[PBEsol] IrNiW₄ [R3̄m]: electronic density of states near the Fermi level (within about 0.2 eV) = 0.927 states/eV per atom
[vdW-DF-cx] C₃GeTa₄ [P4̄3m]: electronic density of states near the Fermi level (within about 0.2 eV) = 0.372 states/eV per atom
[PBEsol] AgBiO3 [R-3], -0.8% biaxial strain in the (0001) plane (remark: doubtful): electronic density of states near the Fermi level (within about 0.2 eV) = 0.232 states/eV per atom
[TPSS] Cu₃In₂Ni₃ [R3m], at p = 3 GPa: electronic density of states near the Fermi level (within about 0.2 eV) = 0.523 states/eV per atom
[PBEsol] ordered Hf₀.₇₅Zr₀.₂₅N [C2/m]: electronic density of states near the Fermi level (within about 0.2 eV) = 0.304 states/eV per atom
[PBEsol] Ru7Co [Amm2], +1% uniaxial strain along [001]: electronic density of states near the Fermi level (within about 0.2 eV) = 0.952 states/eV per atom, E(ε) − E(0) = 1.832 meV atom⁻¹, tension-positive uniaxial stress = 4.669 GPa
[PBE] vanadium dihydride [Fm3̄m], at the lattice parameters of TiH₂: electronic density of states near the Fermi level (within about 0.2 eV) = 0.598 states/eV per atom, average Fermi velocity = 2.866 10⁵ m/s, highest spin magnetic moment among all atomic sites = 0.001 Bohr magnetons
[PBE+D3(BJ)] AuGaSSe [Cm], (001) plane strained biaxially by +1% (remark: doubtful): electronic density of states near the Fermi level (within about 0.2 eV) = 0.233 states/eV per atom
[r²SCAN] MoN₂Ti [P3̄m1]: electronic density of states near the Fermi level (within about 0.2 eV) = 0.326 states/eV per atom, average Fermi velocity = 3.543 10⁵ m/s
[PBEsol] AgCo [P6̄m2], -3.6% [11̄00] uniaxial strain: electronic density of states near the Fermi level (within about 0.2 eV) = 1.169 states/eV per atom, average Fermi velocity = 2.936 10⁵ m/s, spin polarisation near the Fermi level = -75.29 %, highest spin magnetic moment among all atomic sites = 1.766 Bohr magnetons, E(ε) − E(0) = 9.419 meV atom⁻¹, tension-positive uniaxial stress = -5.303 GPa
[PBEsol] HoAgS2 [I41/amd] (remark: doubtful): electronic density of states near the Fermi level (within about 0.2 eV) = 0.644 states/eV per atom, spin polarisation near the Fermi level = -82.50 %
[SCAN] LaRu3SiSb [P-6m2]: electronic density of states near the Fermi level (within about 0.2 eV) = 0.767 states/eV per atom
[PBEsol] PbCd2S3 [Cmmm]: electronic density of states near the Fermi level (within about 0.2 eV) = 0.125 states/eV per atom
[PBE+rVV10L] PbSrNb2O6 [P4/mmm], on the lattice of BaSrNb2O6: electronic density of states near the Fermi level (within about 0.2 eV) = 0.322 states/eV per atom
[PBEsol] hcp Pd [P63/mmc]: electronic density of states near the Fermi level (within about 0.2 eV) = 2.422 states/eV per atom
[PBE] vanadium aluminum carbide MAX phase, (0001) plane strained biaxially by +1%: electronic density of states near the Fermi level (within about 0.2 eV) = 0.586 states/eV per atom, E(ε) − E(0) = 2.351 meV atom⁻¹, direction-averaged in-plane stress σ_ip (positive for tension) = 3.280 GPa
[SCAN] ordered Hf₀.₅Ti₀.₅Ge [R3̄m]: electronic density of states near the Fermi level (within about 0.2 eV) = 0.232 states/eV per atom, average Fermi velocity = 4.318 10⁵ m/s
[PBEsol] NaBiH6 [R-3], -0.75% biaxial strain in the (0001) plane (remark: doubtful): electronic density of states near the Fermi level (within about 0.2 eV) = 0.076 states/eV per atom
[r²SCAN] MnFeCo2 [P4mm], -1% uniaxial strain along [100]: electronic density of states near the Fermi level (within about 0.2 eV) = 0.772 states/eV per atom, average Fermi velocity = 3.163 10⁵ m/s, spin polarisation near the Fermi level = -25.76 %, highest spin magnetic moment among all atomic sites = 2.903 Bohr magnetons
[PBEsol] MnNiSSe [Pmc2₁]: electronic density of states near the Fermi level (within about 0.2 eV) = 0.425 states/eV per atom, spin polarisation near the Fermi level = 78.45 %, highest spin magnetic moment among all atomic sites = 3.342 Bohr magnetons
[PBE+rVV10L] ReS₄W, two-dimensional (2D) nanosheet: electronic density of states near the Fermi level (within about 0.2 eV) = 0.456 states/eV per atom
[SCAN] HfN [P63/mmc]: electronic density of states near the Fermi level (within about 0.2 eV) = 0.246 states/eV per atom
[LDA] ordered Mg₀.₅Zn₀.₅ [Pm3̄m], at p = 5 GPa: electronic density of states near the Fermi level (within about 0.2 eV) = 0.302 states/eV per atom, average Fermi velocity = 12.87 10⁵ m/s
[r²SCAN] Co₂GeNi₂Si₃ [Pm], (001) plane strained biaxially by -1.5%: electronic density of states near the Fermi level (within about 0.2 eV) = 0.344 states/eV per atom